Calculated properties

trigonal Al5GaN3P3 in P3m1 / r2SCAN / lowest zone-center optical phonon frequency (negative if imaginary) 66.42 cm-1
lonsdaleite-type tin / GFN1-xTB (tight binding) / lowest zone-center optical phonon frequency (negative if imaginary) 22.23 cm-1
rhombohedral Li4PCl in R-3m, -1.5% isotropic strain within the (0001) plane / PBEsol / lowest zone-center optical phonon frequency (negative if imaginary) 71.59 cm-1
monoclinic ordered GaP0.25As0.5Sb0.25 in Cm / GFN1-xTB (tight binding) / lowest zone-center optical phonon frequency (negative if imaginary) 33.18 cm-1